{"formula": "Nb3WMo4", "sg": "P4/mmm, no. 123", "xc": "DFT (r2SCAN)", "bulk modulus [GPa]": 241}